In6Al4P7NAs2 (space group Pm) was studied in r²SCAN, where its ⟨d_NN⟩ for N equals 1.998 Å and its ⟨d_NN⟩ for P equals 2.416 Å.
Ir2P3N (space group P21) was studied in HSE, where its ⟨d_NN⟩ for N equals 1.715 Å and its ⟨d_NN⟩ for P equals 1.981 Å.
Ge4P5N3 (space group R3) was studied in r²SCAN (remark: doubtful), where its ⟨d_NN⟩ for N equals 1.700 Å and its ⟨d_NN⟩ for P equals 1.853 Å.